r2SCAN+SOC gives p-type carriers in orthorhombic Sr2YAlS5 (Cmc2_1) a Seebeck coefficient at 300 K (doping 1e+18 per cm³) of 519 μV/K, a Seebeck coefficient at 300 K (doping 1e+19 per cm³) of 323 μV/K, a Seebeck coefficient at 300 K (doping 1e+20 per cm³) of 146 μV/K and a Seebeck coefficient at 300 K (doping 1e+21 per cm³) of 51 μV/K.
r2SCAN gives triclinic Mg2(SO3)(SO4) (P-1) a vibrational free energy (50 K) of 89 meV/atom, a vibrational free energy (100 K) of 88 meV/atom, a vibrational free energy (200 K) of 80 meV/atom, a vibrational free energy (298 K) of 65 meV/atom, a vibrational free energy (600 K) of -11 meV/atom and a vibrational free energy (1000 K) of -164 meV/atom.
r2SCAN gives trigonal SrRuVO6 (P3) a rms displacement along one axis at 298 K (Sr) of 0.096 Å, a rms displacement along one axis at 298 K (Ru) of 0.076 Å, a rms displacement along one axis at 298 K (V) of 0.083 Å and a rms displacement along one axis at 298 K (O) of 0.097 Å.
r2SCAN+SOC predicts that p-type carriers in trigonal Tl4V2O7 (P-3m1) has a highest power factor over relaxation time (300 K) of 12 ×10¹⁰ W/(m K² s), a highest power factor over relaxation time (600 K) of 23 ×10¹⁰ W/(m K² s) and a highest power factor over relaxation time (900 K) of 30 ×10¹⁰ W/(m K² s).